Simulation summary

compound	case	theory	remark	minimum Hf–O bond length [angstrom]	longest Hf–O bond length [angstrom]	min. Hf-F bond length (F in adsorbate) [angstrom]	longest Hf–F bond length to the adsorbate [angstrom]
bare, unpassivated (001) surface of the monoclinic polymorph of HfO2	surface Hf atom (bonded to 5 O, and to 2 F of the adsorbate; 0.8 Å below the adsorbate-free surface's top heavy atom) beside intact adsorbed WF6, adsorbate coverage of 0.95 per nm²	r2SCAN+rVV10	the surface is metastable, as it has a lower form; at best metastable, as a reacted form is lower; a bond of the surface opens	1.92	2.44	2.13	2.36